| Formula | System | Theory | Remark | Minimum O–Hf bond length [angstrom] | Largest bonded O–Hf distance [angstrom] |
|---|---|---|---|---|---|
| fluorinated m-HfO₂(1̄11) slab with 18.3 F atoms per nm² of surface | surface O atom (bonded to 3 Hf; 3.3 Å below the adsorbate-free surface's top heavy atom; one of 3 alike) beside intact adsorbed ZrCp(NMe2)3, at a coverage of 0.76/nm² | r²SCAN+rVV10 | the surface is metastable, as it has a lower form; partly dissociated, with a bond stretched by over 18%; a bond of the surface opens | 2.03 | 2.15 |